- substrate-free ZrO2 film with a thickness of 8 cation layers, cut parallel to the (011) plane of the polar Pca21 crystal, polar axis c, with 1 × (3 O replaced by 2 N) on each face per 38 Å² cell: HSE06 on r²SCAN+rVV10 geometries (remark: not checked against measurements; includes the effect of the field from its faces' net charge; it may have no barrier to the lower form; only metastable) surface excess energy per unit area, averaged over the top and bottom surfaces and referenced to the crystal and free NH3 and H2O at 0 K 3.200 J m⁻², energy measured from bulk monoclinic (P21/c) and reservoirs of free NH3 and H2O at 0 K 1007.4 meV per cation
- substrate-free HfO2 film with a thickness of 2 cation layers, cut parallel to the (100) plane of the polar Pca21 crystal, polar axis c, in-plane lattice relaxed, with areas as cut, bare: r²SCAN on r²SCAN+rVV10 geometries (remark: not checked against measurements; the film left that phase as it relaxed, and what it became depends on the search) surface excess energy per unit area relative to the parent crystal, averaged over both sides 0.877 J m⁻², energy with respect to the bulk monoclinic (P21/c) phase 753.1 meV per cation, absolute electrostatic potential energy difference between the vacuum regions on either side of the slab 0.00 eV
- substrate-free Hf0.5Zr0.5O2 film with a thickness of 6 cation layers, cut parallel to the (001) plane of the polar Pca21 crystal, polar axis c, Hf and Zr in alternate planes, 1×2 cell, with 3 × (OH⁻ added on the positive face and H⁺ added on the negative face) per 53 Å² cell: HSE06 on r²SCAN+rVV10 geometries (remark: not checked against measurements; includes the effect of the field from its faces' net charge) surface excess energy per unit area relative to the parent crystal and gaseous H2O at 0 K, averaged over both sides 0.763 J m⁻², excess energy over the bulk monoclinic (P21/c) polymorph and free H2O molecules at 0 K 277.0 meV per cation